[r²SCAN+rVV10] otherwise H-covered AlN(0001), reaction OH* + H* → O* + H2(g) (elimination from an adsorbed fragment; the group's H leaves with the other site's H, and its O atom bonds to that site) at two neighbouring top atoms (Al-OH and Al-H), H on three top atoms in four, 1.00 nm² cell (remark: the surface rearranged as it relaxed): Bader charge of the reacting Al atom at the transition state = 2.50 e, Bader charge of the reacting O atom at the transition state = -1.59 e
[r²SCAN+rVV10] (101) surface of α-cristobalite SiO2 with 4.9 Q³ silanols per nm², reaction O-AlEt2* + N2O → O-AlEt(OEt)* + N2 (oxidant's insertion; following O-H* + AlEt3 → O-AlEt2* + C2H6; the grafted Al is bonded to one O and one OH of the surface), cell area 1.63 nm² (remark: charges from the smooth valence density): Bader charge of the reacting Al atom at the transition state = 2.39 e, Bader charge of the reacting C atom at the transition state = -0.39 e, Bader charge of the reacting N atom at the transition state = 0.05 e, Bader charge of the reacting O atom at the transition state = -0.65 e